Calculations on polar orthorhombic (Pca21) ZrO2 with Si on 3.12% of the cation sites (stress-free, one quasi-random Zr31SiO64 cell, uniform polarization reversal with the polar and spacer layers swapping roles) with r2SCAN+rVV10 yield an average anion displacement relative to the cations of 0.513 angstrom and an effective charge per anion over the polarisation reversal path of -1.96 e. With r2SCAN+rVV10, we obtain for Y-doped polar orthorhombic HfO2 (Pca2₁) with Y on 6.25% of cation sites, compensating vacancies on 1.56% of O sites, and the dopants filling adjacent cation planes normal to b in turn (stress-free, Hf30Y2O63 cell, uniform polarization reversal with the polar and spacer layers swapping roles) an average anion displacement relative to the cations of 0.545 angstrom and an effective charge per anion over the polarisation reversal path of -1.94 e. With r2SCAN+rVV10, we obtain for polar orthorhombic (Pca21) Hf0.5Zr0.5O2 with Er on 12.5% of the cation sites and compensating vacancies on 3.12% of the O sites (stress-free, one quasi-random Hf14Zr14Er4O62 cell, uniform polarization reversal with the polar and spacer layers swapping roles) an average anion displacement relative to the cations of 0.448 angstrom and an effective charge per anion over the polarisation reversal path of -1.99 e. With r2SCAN+rVV10, we obtain for polar o-HfO2 with 3.12% of the cations replaced by Ti (stress-free, one quasi-random Hf31TiO64 cell, uniform polarization reversal with oxygen crossing the cation planes, through Pbcm) an average anion displacement relative to the cations of 0.688 angstrom and an effective charge per anion over the polarisation reversal path of -2.04 e. With r2SCAN+rVV10, we obtain for Al–Ga co-doped polar o-phase Hf0.5Zr0.5O2 (Pca2_1) with Al on 3.12% and Ga on 3.12% of cation sites, compensated by vacancies on 1.56% of O sites (stress-free, one quasi-random Hf15Zr15AlGaO63 cell, uniform polarization reversal with the polar and spacer layers swapping roles) an average anion displacement relative to the cations of 0.481 angstrom and an effective charge per anion over the polarisation reversal path of -1.96 e. Calculations on polar orthorhombic (Pca21) Hf0.5Zr0.5O2 with Ga on 6.25% of the cation sites and compensating vacancies on 1.56% of the O sites ((001) film at +2% biaxial strain, one quasi-random Hf15Zr15Ga2O63 cell, uniform polarization reversal with oxygen crossing the cation planes, through Pbcm) with r2SCAN+rVV10 yield an average anion displacement relative to the cations of 0.783 angstrom and an effective charge per anion over the polarisation reversal path of -2.07 e. Calculations on polar o-ZrO2 with 6.25% of the cations replaced by Ti ((001) film at +1% biaxial strain, one quasi-random Zr30Ti2O64 cell, uniform polarization reversal with oxygen crossing the cation planes, through Pbcm) with r2SCAN+rVV10 yield an average anion displacement relative to the cations of 0.744 angstrom and an effective charge per anion over the polarisation reversal path of -2.05 e. Calculations on polar orthorhombic Hf0.5Zr0.5O2 (space group 29) with cation-site La at 6.25% and compensating O vacancies on 1.56% of the O sublattice ((111) film at +1% biaxial strain, one quasi-random Hf15Zr15La2O63 cell, uniform polarization reversal with the polar and spacer layers swapping roles) with r2SCAN+rVV10 yield an average anion displacement relative to the cations of 0.489 angstrom and an effective charge per anion over the polarisation reversal path of -1.95 e.